Sr4Pd3Au5Sn2Ge6 (Fmm2) by r2SCAN+SOC (remark: doubtful: it includes the strain energy of another functional's geometry) => Sr2Pd4SnGe3–Sr2Au4SnGe3 mixing energy (P-4m2 endmembers as reference) -0.207 meV atom⁻¹